First-principles data

ilmenite-type TaLiO₃ was studied in PBE, where its bulk modulus K equals 84 GPa. Experiment gives TaLiO3 (R3c) a bulk modulus of 124.6 GPa (single crystal, 298 K, constant E, Reuss value from measured single-crystal elastic constants).